Computed values

## Bi2CuK3Cs2 (R3m, rhombohedral)
BEEF-vdW results
E_mix (ref. Cs5CuBi2 and K5CuBi2, both R-3m): -7.724 meV per atom